Simulation summary

Calculations on Li3LaAg2Au2 (space group C2/m) with r2SCAN (remark: doubtful: it includes the strain energy of another functional's geometry) yield an alloy formation enthalpy from the R-3m parent compounds Li3LaAg4 and Li3LaAu4 of -48.46 meV/atom.